DFT results

held-flat layered hexagonal Al0.75Sc0.25N with O on the anion sublattice (6.25% of sites) and compensating vacancies on the cation sublattice (2.08% of sites), εxx = εyy = +3% referred to the wurtzite phase's (0001) plane, one SQS realization, Al35Sc12N45O3 by HSE06 on r²SCAN+rVV10 geometries (remark: not checked against measurements) => energy relative to the wurtzite film 111.5 meV per formula unit
layered hexagonal (held flat) AlN with Zn on 8.33% of the cation sites and Ti on 8.33% of the cation sites, clamped to the wurtzite phase's (0001) plane at -3% biaxial strain, one quasi-random Al40Zn4Ti4N48 cell by HSE06 on r²SCAN+rVV10 geometries (remark: not checked against measurements) => energy relative to the wurtzite film 592.7 meV per formula unit
Gd-doped layered hexagonal GaN (33.3% of cation sites, layers held flat), εxx = εyy = +3% referred to the wurtzite phase's (0001) plane, one SQS realization, Ga32Gd16N48 by PBEsol (remark: not checked against measurements) => energy relative to the wurtzite film 227.7 meV per formula unit
layered hexagonal AlN co-doped with 16.7 cat% Ca and 16.7 cat% Ti, held flat, εxx = εyy = 0% referred to the wurtzite phase's (0001) plane, one SQS realization, Al32Ca8Ti8N48 by PBEsol (remark: not checked against measurements) => energy relative to the wurtzite film 289.3 meV per formula unit
layered hexagonal GaN co-doped with 8.33 cat% Zn and 8.33 cat% Zr, held flat, εxx = εyy = -2% referred to the wurtzite phase's (0001) plane, one SQS realization, Ga40Zn4Zr4N48 by LDA (remark: not checked against measurements) => energy relative to the wurtzite film 551.8 meV per formula unit
layered hexagonal (held flat) AlN with Zn on 8.33% of the cation sites and Zr on 8.33% of the cation sites, clamped to the wurtzite phase's (0001) plane at +2% biaxial strain, one quasi-random Al40Zn4Zr4N48 cell by r²SCAN+rVV10 (remark: not checked against measurements) => energy relative to the wurtzite film 229.6 meV per formula unit
Ca-doped layered hexagonal ZnO (25% of cation sites, layers held flat), εxx = εyy = +3% referred to the wurtzite phase's (0001) plane, one SQS realization, Zn36Ca12O48 by r²SCAN+rVV10 (remark: not checked against measurements) => energy relative to the wurtzite film 62.7 meV per formula unit
layered hexagonal AlN co-doped with 8.33 cat% Zn and 8.33 cat% Hf, held flat, εxx = εyy = +2% referred to the wurtzite phase's (0001) plane, one SQS realization, Al40Zn4Hf4N48 by r²SCAN+rVV10 (remark: not checked against measurements) => energy relative to the wurtzite film 228.0 meV per formula unit